DFT results

r2SCAN meta-GGA gives a (111) slab of Ca2RuH6 in Fm-3m (16.4-Å-thick slab) a calculated band gap of 2.8 eV.
optB88-vdW predicts that a thin (11-20)-oriented layer of PdSe (thickness of about 11 Å, with substitution of the outermost Se by Te) has an E_vac − EF of 4.9 eV.
HISS gives a (001) slab of KGaSe2 in C2/c (21.4-Å-thick slab) an E_vac − E_CBM of 2.4 eV.
HISS gives Sn_Ni in Ni2SiO4 in Fd-3m (1/8 substitution) (remark: doubtful) a calculated maximum bandgap in the neighbourhood of the Fermi energy of 2.171 eV.